[DFT-r2SCAN] RuTeSe in Pbca, (001) surface: surface energy per unit area = 0.90 J/m^2